ordered Cd0.4Zn0.6S0.2Se0.8 in No. 160, In dopant on a Cd site (In_Cd) (next to 3 S and 1 Se), substitution level 1/8 by PBEsol → energy of substitution 1.01 eV